Computed values

CoPd₃ in Cmmm, No. 65
functional: RPA@PBEsol
remark: doubtful: it includes the strain energy of another functional's geometry
ΔEf: -0.04 eV atom⁻¹

KBaP in F4̄3m, No. 216
functional: DFT-LDA
ΔEf: -0.79 eV atom⁻¹

W₂Ru₇Co in P3m1, No. 156
functional: r²SCAN
ΔEf: 0.11 eV atom⁻¹

Li₃Y₃AgCuZn in P6̄, No. 174
functional: mBEEF
remark: doubtful: it includes the strain energy of another functional's geometry
ΔEf: -0.22 eV atom⁻¹

SrIn₄Ge₃ in P4/mmm, No. 123
functional: r²SCAN
ΔEf: -0.12 eV atom⁻¹

Co₃Ge₂Se₂ in R3̄m, No. 166
functional: MACE-MPA-0 (machine-learned potential)
ΔEf: -0.06 eV atom⁻¹

Y6Ga2O in Fm-3m
functional: HSE
remark: doubtful: it includes the strain energy of another functional's geometry
ΔEf: -0.91 eV atom⁻¹

Hg₇Se₅Te₂ in R3m, No. 160
functional: GGA-PBEsol
ΔEf: -0.17 eV atom⁻¹

LaAuZnAs₂ in P3m1, No. 156
functional: GGA-PBEsol
ΔEf: -0.69 eV atom⁻¹

TaWMo₂Co₁₂ in P6̄m2, No. 187
functional: SCAN+rVV10
remark: doubtful: it includes the strain energy of another functional's geometry
ΔEf: 0.01 eV atom⁻¹

ZrTeFI in P1, No. 1
functional: r2SCAN+D3(BJ)-ATM+SOC
remark: doubtful: it includes the strain energy of another functional's geometry
ΔEf: -1.93 eV atom⁻¹

MnAg₇ in I4/mmm, No. 139
functional: SevenNet-0 (machine-learned potential)
remark: doubtful
ΔEf: 0.07 eV atom⁻¹